Computed values

InAl₂Sb₃ (010) [Imm2, No. 44], film thickness 20.2 Å / r2SCAN / mean nearest-neighbour distance 2.692 angstrom / film thickness (nucleus to nucleus) 18.54 angstrom / closest atom–atom distance 2.644 angstrom
zinc blende CdS [F4̄3m, No. 216] / HSE06@PBE / calculated maximum gap around the Fermi energy 2.018 eV / calculated occupied-unoccupied gap 2.018 eV; vs experiment: band gap 2.42 eV (sphalerite, 298 K)